{"formula": "In3Zn3Ag3TiZr2", "sg": "#35", "xc": "PBEsol", "crystal density [g/cm3]": 8.494, "average nearest-neighbour interatomic distance [Å]": 2.775, "cell parameter a [Å]": 4.307, "lattice parameter b [Å]": 12.97, "cell length c [Å]": 7.663, "mean Ti–neighbor distance (12 nearest neighbors) [Å]": 2.967}
{"formula": "Ta3Si", "sg": "#139", "xc": "r²SCAN", "crystal density [g/cm3]": 14.08, "average nearest-neighbour interatomic distance [Å]": 2.752, "cell parameter a [Å]": 3.892, "cell length c [Å]": 8.887, "mean distance between the tantalum site and the 12 closest atoms [Å]": 2.887, "measured": "Ta3Si (PTi3 type, P42/n): density = 14.11 g/cm³"}
{"formula": "Zr6ZnMgO2", "sg": "#225", "xc": "r²SCAN", "crystal density [g/cm3]": 6.259, "average nearest-neighbour interatomic distance [Å]": 2.415, "cell parameter a [Å]": 8.921, "mean Mg–neighbor distance (12 nearest neighbors) [Å]": 3.154, "mean Zn–neighbor distance (12 nearest neighbors) [Å]": 3.154}
{"formula": "Sc6InN7", "sg": "Immm", "xc": "HSE06", "crystal density [g/cm3]": 4.986, "average nearest-neighbour interatomic distance [Å]": 2.233, "cell parameter a [Å]": 3.194, "lattice parameter b [Å]": 4.513, "cell length c [Å]": 22.30, "mean distance between the indium site and the 6 closest atoms [Å]": 2.295}
{"formula": "NiAlH6", "sg": "R-3", "xc": "PBEsol", "crystal density [g/cm3]": 2.661, "average nearest-neighbour interatomic distance [Å]": 1.565, "cell parameter a [Å]": 4.202, "cell length c [Å]": 11.23, "mean distance between the nickel site and the 6 closest atoms [Å]": 1.534}
{"formula": "SnNb2Zr2Ge", "sg": "#63", "xc": "r²SCAN", "crystal density [g/cm3]": 7.748, "average nearest-neighbour interatomic distance [Å]": 2.836, "cell parameter a [Å]": 5.606, "lattice parameter b [Å]": 15.23, "cell length c [Å]": 5.618, "mean Sn–neighbor distance (9 nearest neighbors) [Å]": 2.881}
{"formula": "Na4KH5", "sg": "R-3m", "xc": "r²SCAN", "crystal density [g/cm3]": 1.473, "average nearest-neighbour interatomic distance [Å]": 2.464, "cell parameter a [Å]": 3.500, "cell length c [Å]": 43.38, "mean distance between the sodium site and the 6 closest atoms [Å]": 2.441}
{"formula": "Zn2CdBeTe4", "sg": "#8", "xc": "HSE06", "crystal density [g/cm3]": 5.515, "average nearest-neighbour interatomic distance [Å]": 2.576, "cell parameter a [Å]": 14.39, "lattice parameter b [Å]": 4.313, "cell length c [Å]": 7.509, "lattice parameter β (conventional cell) [deg]": 99.74}
{"formula": "CsRbIBr", "sg": "Imm2", "xc": "r²SCAN", "crystal density [g/cm3]": 3.552, "average nearest-neighbour interatomic distance [Å]": 3.610, "cell parameter a [Å]": 5.027, "lattice parameter b [Å]": 18.07, "cell length c [Å]": 8.754, "mean Br–neighbor distance (6 nearest neighbors) [Å]": 3.635}
{"formula": "B20 nickel monosilicide", "case": "-3% isotropic strain within the (001) plane", "xc": "r²SCAN", "crystal density [g/cm3]": 6.563, "average nearest-neighbour interatomic distance [Å]": 2.330, "smallest first-neighbour distance of silicon [Å]": 2.330, "longest Si–X distance (X = first-shell neighbor) [Å]": 2.454, "lattice strain Δd/d0 of the (001) planes [%]": 4.865, "measured": "unstrained NiSi (B31 (MnP type), Pnma): density = 5.86 g/cm³"}
{"formula": "CuNbTiHf", "sg": "#99", "xc": "PBEsol", "crystal density [g/cm3]": 9.571, "average nearest-neighbour interatomic distance [Å]": 2.750, "cell parameter a [Å]": 3.256, "cell length c [Å]": 6.263, "mean distance between the copper site and the 14 closest atoms [Å]": 2.958}
{"formula": "PtNi5Cr2", "sg": "#139", "xc": "r²SCAN", "crystal density [g/cm3]": 10.45, "average nearest-neighbour interatomic distance [Å]": 2.546, "cell parameter a [Å]": 5.137, "cell length c [Å]": 7.135, "mean Pt–neighbor distance (12 nearest neighbors) [Å]": 2.553, "mean Ni–neighbor distance (12 nearest neighbors) [Å]": 2.553}